At the DFT (PBEsol) level, MoFeCuIn (P4mm) shows an electronic density of states near the Fermi level (within about 0.2 eV) of 0.799 states/eV per atom, a mean Fermi speed of 2.940 10⁵ m/s, a near-EF spin polarization of -10.41 % and a max. atomic spin moment ms of 2.156 μB. At the MEAM (force field) level, Pd3Ni5 (Pm) (under biaxial strain of -2.4% in the (001) plane) shows a strain energy per atom of 19.37 meV per atom and a mean in-plane stress σ∥ (positive = tensile) of -10.88 GPa. According to PW91, a nanosheet of Ge2MoCrTe6 (in-plane uniaxial ε = +0.5%, ⊥ shortest lattice translation) has a magnetic moment per atom of 0.60 μB/atom. According to rev-vdW-DF2, ScB2P3 (Cmcm) has a V/N of 15.0 Å3/atom. According to PET-OMat-S (machine-learned potential), CoNiAl2 (Pm) ((001) in-plane biaxial strain of +1.6%, no out-of-plane cell relaxation) has a strain energy per atom of 6.475 meV per atom and a mean in-plane stress σ∥ (positive = tensile) of 4.985 GPa. At the DFT (PBEsol) level, LiVS2 (lithium vanadium disulfide) (C2/m) shows an electronic density of states near the Fermi level (within about 0.4 eV) of 0.557 states/eV per atom and a max. atomic spin moment ms of 1.031 μB. At the SCAN level, VNb2WC4 (Pmm2) (remark: doubtful: it includes the strain energy of another functional's geometry) shows an enthalpy of formation of -0.13 eV atom⁻¹. At the PET-OMat-S (machine-learned potential) level, MoCSi (I4mm) (under biaxial strain of +1.6% in the (001) plane) shows a strain energy per atom of 10.79 meV per atom and a mean in-plane stress σ∥ (positive = tensile) of 8.647 GPa. At the GFN1-xTB (tight binding) level, SnPbSi2Ge4 (I-4) (under biaxial strain of -1% in the (001) plane) shows a V/N of 25.8 Å3/atom. At the RPBE level, ordered Zr0.5Ti0.5H (Pmmm) shows an enthalpy of formation of -0.31 eV atom⁻¹. At the GFN1-xTB (tight binding) level, InGaAlP3 (Imm2) shows a V/N of 23.1 Å3/atom. At the DFT-LDA level, a sheet of MoReS4 (+1.5% biaxial strain in its plane) shows an electronic density of states near the Fermi level (within about 0.2 eV) of 0.714 states/eV per atom.